Calculated properties

Within r2SCAN+rVV10, monoclinic C2H9N4O4P (space group Cc) is found to have a C46 of 0.5 GPa.
Within r2SCAN+rVV10, C26H30Cl2F2N4O2Pd (space group P-1) is found to have a C24 of -6.7 GPa, a C25 of -1.6 GPa, a C26 of 4.7 GPa, a C34 of 0.4 GPa, a C35 of -1.2 GPa and a C36 of 0.5 GPa.
Within DFT-r2SCAN, monoclinic Bi2Mo3O12 (space group C2/c) is found to have a C11 of 98.4 GPa, a C12 of 13.1 GPa, a C13 of 39.9 GPa, a C22 of 76.5 GPa, a C23 of 34.6 GPa and a C33 of 103 GPa.
tetragonal La2Ni4PdGa3 (space group P-4m2) was studied in DFT-r2SCAN, where its C11 equals 148 GPa, its C12 equals 71.8 GPa, its C13 equals 106 GPa, its C33 equals 132 GPa, its C44 equals 39.2 GPa and its C66 equals 15.8 GPa.
La2MgIr2 (space group C2/c) was studied in DFT-r2SCAN, where its C46 equals 6.8 GPa.
monoclinic Ag2Al2Se3S (space group C2) was studied in DFT-r2SCAN, where its C44 equals 25.2 GPa, its C55 equals 14.7 GPa, its C66 equals 26.8 GPa, its C15 equals -9.1 GPa, its C25 equals -0.1 GPa and its C35 equals -0.2 GPa.
Within DFT-r2SCAN, triclinic BaSiB2Se6 (space group P1) is found to have a C44 of 20.7 GPa, a C55 of 31.0 GPa, a C66 of 16.0 GPa, a C14 of -0.1 GPa, a C15 of 2.7 GPa and a C16 of -3.2 GPa.
Within DFT-r2SCAN, PdAu4Zn3 (space group I4/mmm) is found to have a C11 of 175 GPa, a C12 of 128 GPa, a C13 of 134 GPa, a C33 of 166 GPa, a C44 of 53.7 GPa and a C66 of 31.1 GPa.